{"compound": "Re2Hf", "space_group": "P63/mmc", "system": "O_i defect", "method": "r²SCAN", "binding energy of one added O atom [eV]": 1.66, "volume that one added O atom takes up [Å³]": 7.5, "change of the cell's net moment with one O atom added [μB]": 0.00}